DFT results

According to MACE-MPA-0+D3(BJ) (machine-learned potential), a neutral Ti vacancy in SrTiO3 (Amm2) (30-atom cell, from the pure elements) has a formation energy of 14.81 eV.
According to Stillinger-Weber (force field), Cd2 S1 Se1 (P-4m2) has a shear modulus (Hill average) of 35.94 GPa, a Young's modulus (Hill average) of 89.15 GPa and an energy of mixing from CdS and CdSe in the F-43m structure of 5.056 meV/atom.
According to PBE+D3(BJ), Cu2 S1 Te1 (P4mm) has a density of states within about 0.2 eV of the Fermi level of 0.596 states/eV per atom and a mean Fermi velocity of 4.491 10⁵ m/s.
At the PBE0@PBE level, a freestanding sheet of Pt1 S2 Se2 Zr1 (Pm) (2-layer slab) shows a calculated smallest direct gap of 1.988 eV.